formula	symmetry	system	functional	volume [A^3/atom]
Ti3Ru2Al	P4/mmm	-	r2SCAN+rVV10	14.8
ordered Ta$_{0.25}$Nb$_{0.75}$C	P2$_{1}$/m	under 3 GPa	PET-OMat-S (machine-learned potential)	11.3
Ti$_{3}$Ir$_{2}$PdGaAl$_{2}$	Amm2	-	DFT-LDA	14.7
MoSn$_{2}$S$_{6}$ (molybdenum tin sulfide)	P-31m	-	vdW-DF2	24.5